compound & case & functional & mixing energy relative to isostructural NbSnPtS$_{6}$ and NbSnPtSe$_{6}$ sheets [meV atom⁻¹] \\
\hline
NbSnPtSe$_{2}$S$_{4}$ & sheet & optB88-vdW & 11.43 \\